{"formula": "bcc Fe", "sg": "Im-3m", "case": "(001) surface, 4.2 Å film", "xc": "DFT (PBEsol)", "average nearest-neighbour interatomic distance [Å]": 2.407, "separation of the film's two opposite outermost atomic planes [Å]": 2.763, "minimum distance between any two atoms [Å]": 2.407}
{"formula": "tetragonal In2GaAs3", "sg": "I-4m2", "case": "(100)-oriented surface, 6.3-Å-thick slab", "xc": "DFT (PBEsol)", "calculated min. direct gap [eV]": 0.722}
{"formula": "trigonal ordered CdS0.5Se0.5", "sg": "P3m1", "case": "neutral sulfur vacancy (V(S)) (site 3 of 3), 36-atom supercell, referenced to the pure elements", "xc": "PET-OMat-S (machine-learned potential)", "formation enthalpy [eV]": 2.71}
{"formula": "TlInS2-II", "sg": "R-3m", "case": "neutral thallium vacancy (V(Tl)), 28-atom supercell, referenced to the pure elements", "xc": "DFT (PBEsol)", "formation enthalpy [eV]": 0.92}